Calculated properties

Crystal	Symmetry	Functional	Bulk elastic modulus [GPa]
In3P2As	I-4m2	PET-OMAD-S (machine-learned potential)	61